First-principles data

| Compound | Symmetry | Theory | Result |
|---|---|---|---|
| EuPd$_{2}$Bi$_{2}$ | P4/nmm | r²SCAN+rVV10 | mean energy of the filled bismuth 6s states measured from the Fermi level -11.26 eV; 6p orbital population per Bi atom (occupied states) 3.3; mean energy of the filled bismuth 6p states measured from the Fermi level -3.20 eV |
| Sn4AsTeSe2 | P2/m | r²SCAN+rVV10 | mean energy of the filled arsenic 4p states measured from the Fermi level -2.79 eV; 5s orbital population per Te atom (occupied states) 1.7; mean energy of the filled tellurium 5s states measured from the Fermi level -11.69 eV; 5p orbital population per Te atom (occupied states) 4.3; mean energy of the filled tellurium 5p states measured from the Fermi level -3.33 eV; 4p orbital population per Se atom (occupied states) 4.5 |
| La$_{6}$Ge$_{2}$AsSe$_{3}$ | C2/m | r²SCAN+rVV10 | mean energy of the filled germanium 4p states measured from the Fermi level -1.18 eV; 4s orbital population per As atom (occupied states) 1.5; mean energy of the filled arsenic 4s states measured from the Fermi level -10.36 eV; 4p orbital population per As atom (occupied states) 3.8; mean energy of the filled arsenic 4p states measured from the Fermi level -2.36 eV; 4p orbital population per Se atom (occupied states) 4.5 |
| Y$_{4}$GaC$_{2}$S | P-6m2 | DFT (r2SCAN) | mean energy of the filled carbon 2p states measured from the Fermi level -1.35 eV; 3p orbital population per S atom (occupied states) 4.7; mean energy of the filled sulfur 3p states measured from the Fermi level -3.69 eV |
| Rb2MnU2Se6 | C2/m | r²SCAN+rVV10 | mean energy of the filled uranium 5f states measured from the Fermi level -1.06 eV; 4p orbital population per Se atom (occupied states) 4.7; mean energy of the filled selenium 4p states measured from the Fermi level -2.87 eV |
| CuGaCrSe$_{4}$ | P4$_{1}$22 | DFT (r2SCAN) | mean energy of the filled chromium 3d states measured from the Fermi level -1.98 eV; 4p orbital population per Se atom (occupied states) 4.5; mean energy of the filled selenium 4p states measured from the Fermi level -2.78 eV |
| PdSnTe$_{4}$ | P2/m | r²SCAN+rVV10 | mean energy of the filled tellurium 5s states measured from the Fermi level -11.51 eV; 5p orbital population per Te atom (occupied states) 4.1; mean energy of the filled tellurium 5p states measured from the Fermi level -3.20 eV |
| Eu$_{2}$AgTe$_{4}$ | P-4m2 | r²SCAN+rVV10 | mean energy of the filled tellurium 5s states measured from the Fermi level -11.27 eV; 5p orbital population per Te atom (occupied states) 4.4; mean energy of the filled tellurium 5p states measured from the Fermi level -2.84 eV |
| Y4Ge2C | Cmce | DFT (r2SCAN) | mean energy of the filled carbon 2p states measured from the Fermi level -2.19 eV |
| Ba4InBi8 | Pmm2 | r²SCAN+rVV10 | mean energy of the filled bismuth 6s states measured from the Fermi level -10.68 eV; 6p orbital population per Bi atom (occupied states) 3.7; mean energy of the filled bismuth 6p states measured from the Fermi level -2.21 eV |
| Y6BiSb3Te2 | C2/m | r²SCAN+rVV10 | mean energy of the filled tellurium 5p states measured from the Fermi level -4.32 eV |
| La$_{4}$GeSb$_{2}$Te | P2/m | r²SCAN+rVV10 | mean energy of the filled germanium 4p states measured from the Fermi level -0.88 eV; 5s orbital population per Sb atom (occupied states) 1.5; mean energy of the filled antimony 5s states measured from the Fermi level -8.62 eV; 5p orbital population per Sb atom (occupied states) 3.7; mean energy of the filled antimony 5p states measured from the Fermi level -1.79 eV; 5s orbital population per Te atom (occupied states) 1.6 |
| Ba$_{4}$SnBi$_{4}$ | P4$_{2}$/nmc | r²SCAN+rVV10 | mean energy of the filled bismuth 6s states measured from the Fermi level -10.23 eV; 6p orbital population per Bi atom (occupied states) 4.4; mean energy of the filled bismuth 6p states measured from the Fermi level -1.40 eV |
| PrTbYb$_{2}$S$_{6}$ | P2$_{1}$/m | r²SCAN+rVV10 | mean energy of the filled sulfur 3p states measured from the Fermi level -2.00 eV |
| La$_{4}$SbTeSe$_{2}$ | Imma | r²SCAN+rVV10 | mean energy of the filled antimony 5p states measured from the Fermi level -2.43 eV; 5s orbital population per Te atom (occupied states) 1.6; mean energy of the filled tellurium 5s states measured from the Fermi level -12.11 eV; 5p orbital population per Te atom (occupied states) 4.4; mean energy of the filled tellurium 5p states measured from the Fermi level -3.82 eV; 4p orbital population per Se atom (occupied states) 4.5 |
| Hg$_{3}$Ga$_{4}$I$_{4}$ | C2/m | r²SCAN+rVV10 | mean energy of the filled iodine 5p states measured from the Fermi level -3.44 eV |
| LaFeNiAs$_{2}$ | I-4m2 | DFT (r2SCAN) | mean energy of the filled nickel 3d states measured from the Fermi level -1.94 eV; 4s orbital population per As atom (occupied states) 1.6; mean energy of the filled arsenic 4s states measured from the Fermi level -11.78 eV; 4p orbital population per As atom (occupied states) 3.8; mean energy of the filled arsenic 4p states measured from the Fermi level -3.98 eV |
| Hf$_{2}$As$_{2}$TeS | Imm2 | DFT (r2SCAN) | mean energy of the filled tellurium 5s states measured from the Fermi level -11.49 eV; 5p orbital population per Te atom (occupied states) 4.2; mean energy of the filled tellurium 5p states measured from the Fermi level -3.14 eV; 3p orbital population per S atom (occupied states) 4.6; mean energy of the filled sulfur 3p states measured from the Fermi level -3.13 eV |
| Y$_{6}$ZnSe$_{3}$S$_{2}$ | C2/m | DFT (r2SCAN) | mean energy of the filled sulfur 3p states measured from the Fermi level -5.30 eV |
| Hg3Ga2I2 | P2/m | r²SCAN+rVV10 | mean energy of the filled iodine 5p states measured from the Fermi level -3.76 eV |
| MgIn$_{4}$Bi$_{3}$ | P-1 | r²SCAN+rVV10 | mean energy of the filled bismuth 6p states measured from the Fermi level -2.65 eV |
| Pd$_{4}$TlSb$_{2}$As | Imm2 | DFT (r2SCAN) | mean energy of the filled antimony 5s states measured from the Fermi level -9.75 eV; 5p orbital population per Sb atom (occupied states) 3.2; mean energy of the filled antimony 5p states measured from the Fermi level -3.73 eV; 4s orbital population per As atom (occupied states) 1.7; mean energy of the filled arsenic 4s states measured from the Fermi level -11.59 eV; 4p orbital population per As atom (occupied states) 3.5 |
| Bi$_{4}$SeS$_{2}$ | R-3m | r²SCAN+rVV10 | mean energy of the filled sulfur 3p states measured from the Fermi level -3.70 eV |
| Ba2LaTe3 | P-3m1 | r²SCAN+rVV10 | mean energy of the filled tellurium 5s states measured from the Fermi level -11.71 eV; 5p orbital population per Te atom (occupied states) 5.1; mean energy of the filled tellurium 5p states measured from the Fermi level -3.40 eV |
| BaCeSe$_{4}$ | C2/m | r²SCAN+rVV10 | mean energy of the filled selenium 4p states measured from the Fermi level -2.37 eV |
| Bi$_{2}$CuS$_{4}$ | Pnma | r²SCAN+rVV10 | mean energy of the filled sulfur 3p states measured from the Fermi level -2.63 eV |
| HfTiCSe | P-6m2 | DFT (r2SCAN) | mean energy of the filled selenium 4p states measured from the Fermi level -4.81 eV |
| B1 LaSb | - | r²SCAN+rVV10 | mean energy of the filled antimony 5p states measured from the Fermi level -1.62 eV |
| K$_{2}$AgU$_{3}$Se$_{8}$ | Cm | r²SCAN+rVV10 | mean energy of the filled uranium 5f states measured from the Fermi level -1.01 eV; 4p orbital population per Se atom (occupied states) 4.5; mean energy of the filled selenium 4p states measured from the Fermi level -2.47 eV |
| La$_{6}$Bi$_{3}$SbTe$_{2}$ | C2/m | r²SCAN+rVV10 | mean energy of the filled bismuth 6p states measured from the Fermi level -2.25 eV; 5s orbital population per Sb atom (occupied states) 1.5; mean energy of the filled antimony 5s states measured from the Fermi level -9.17 eV; 5p orbital population per Sb atom (occupied states) 3.7; mean energy of the filled antimony 5p states measured from the Fermi level -2.37 eV; 5s orbital population per Te atom (occupied states) 1.6 |
| ordered SnTe$_{0.5}$S$_{0.5}$ | R-3m | r²SCAN+rVV10 | mean energy of the filled tellurium 5p states measured from the Fermi level -3.41 eV; 3p orbital population per S atom (occupied states) 4.6; mean energy of the filled sulfur 3p states measured from the Fermi level -3.98 eV |
| Ba$_{2}$CrThTe$_{7}$ | Pnma | r²SCAN+rVV10 | mean energy of the filled thorium 5f states measured from the Fermi level -1.68 eV; 5s orbital population per Te atom (occupied states) 1.8; mean energy of the filled tellurium 5s states measured from the Fermi level -10.95 eV; 5p orbital population per Te atom (occupied states) 4.6; mean energy of the filled tellurium 5p states measured from the Fermi level -2.51 eV |